DFT results

compound & symmetry & system & theory & remark & pair binding energy (negative = bound) [eV] \\
\hline
TaTi$_{7}$N$_{4}$ & #71 & closely spaced dopants & GGA-PBEsol & doubtful & 0.114 \\
Ag$_{4}$In$_{2}$B$_{2}$PSe$_{7}$ & #1 & middle impurity pair & PBEsol+D3(BJ) & doubtful: it includes the strain energy of another functional's geometry & -0.153 \\
LaTi7Ni4 & Cm & close pair & HSE & doubtful: it includes the strain energy of another functional's geometry & -1.921 \\
Cd4GaP7 & P1 & far pair & GGA-PBEsol & - & -0.341 \\
Ca$_{2}$Mg$_{25}$Sc$_{18}$Ru$_{9}$ & #8 & closely spaced dopants & PET-OMAD-S (machine-learned potential) & - & 0.303 \\
Nb7ReRh8 & I4/mmm & middle pair & CHGNet 0.3.0 (machine-learned potential) & - & -0.023 \\
Al$_{12}$GeP$_{7}$As$_{2}$Sb$_{2}$ & #1 & dopants on mutually distant sites & r2SCAN+SOC & doubtful: it includes the strain energy of another functional's geometry & -0.044 \\
Co$_{6}$Al$_{5}$CdSi$_{3}$ & #157 & dopants on mutually distant sites & HSE12s & doubtful: it includes the strain energy of another functional's geometry & -0.206 \\
ordered Y$_{2}$Ru$_{3}$Si$_{0.5}$Ge$_{4.5}$ & #2 & closely spaced dopants & HSE12s & doubtful: it includes the strain energy of another functional's geometry & -0.012 \\
Hf$_{3}$Ti$_{3}$TeS$_{5}$Se$_{6}$ & #143 & dopants on mutually distant sites & HSE06+D3(BJ) & doubtful: it includes the strain energy of another functional's geometry & -0.511 \\
ordered Ge$_{1.5}$Si$_{15.5}$Ga & #42 & middle impurity pair & r²SCAN & doubtful & 0.014 \\
Ti$_{2}$V$_{13}$W$_{12}$ & #8 & dopants on mutually distant sites & GGA-PBEsol & doubtful & -0.135 \\
Nb$_{12}$Al$_{13}$Co & #1 & middle impurity pair & GGA-PBEsol & doubtful & 0.207 \\
NaHg5S6 & P1 & close pair & r2SCAN+rVV10 & - & -0.119 \\
Mg$_{3}$Zn$_{18}$S$_{9}$P$_{2}$Te$_{10}$ & #8 & dopants on mutually distant sites & r²SCAN & doubtful: the k-mesh, or the interpolation on it, may be too coarse & -0.015 \\
YTa$_{7}$Se$_{4}$ & #38 & middle impurity pair & PET-OMAD-S (machine-learned potential) & doubtful: it includes the strain energy of another functional's geometry & -0.192 \\